Simulation summary

With DFT-HSE06, we obtain for a Tc-on-Hf substitution in baddeleyite-type hafnia (charge +2, spin 1/2, about C1 symmetry, nucleus: Hf with 7 O at 2.04 to 2.25 Å, 3.42 Å from the atom with the most spin) (remark: hardly checked against measurements for such a metal; the isotropic part lacks core polarization) a ¹⁷⁷Hf A-tensor eigenvalue of smallest magnitude of 17.8 MHz, a principal component of A(¹⁷⁷Hf) with the second-largest magnitude of 18.2 MHz and a ¹⁷⁷Hf HFC principal value Aii (greatest in magnitude) of 23.0 MHz.
Calculations on a La-on-Hf substitution complexed with a Ta-on-Hf substitution in HZO [Pc, No. 7] (polar orthorhombic phase, Hf and Zr in alternate (001) planes, charge -1, spin 1/2, about C1 symmetry, nucleus: Hf with 7 O at 2.04 to 2.27 Å, 5.11 Å from the atom with the most spin) with DFT-HSE06 (remark: hardly checked against measurements for such a metal; the isotropic part lacks core polarization) yield a ¹⁷⁷Hf A-tensor eigenvalue of smallest magnitude of 1.06 MHz, a principal component of A(¹⁷⁷Hf) with the second-largest magnitude of 1.10 MHz and a ¹⁷⁷Hf HFC principal value Aii (greatest in magnitude) of 1.18 MHz.